First-principles data

first saddle point along the reaction coordinate for Ga–N cleavage by HF₂⁻ in water (GaN modeled as a Ga(NH₂)₂(NH₃)-NHGa(NH₂)₂(NH₃) cluster), 3 further explicit waters, etchant at 1 mol/L, a path on which the metal first binds the new group; at this point: Ga-F forms / B3LYP-D4/C-PCM / Ga–N distance to the leaving group 2.040 Å / imag. freq. (abs. value) 122 1/cm / incipient Ga–F bond length 2.560 Å / ∠(incoming group···central atom–leaving group) 94 degrees